Simulation summary

Calculations on a (110) film of FeN2Sr (about 9 Å thick (on the ordered crystal's own axes), with P for the outermost N) with r2SCAN meta-GGA yield a workfunction of 3.1 eV.

With DFT-LDA, we obtain for a (10-10)-oriented As2Ti6Zn surface in P-62m (17.8 Å film) a calculated energy band gap of 0.0 eV.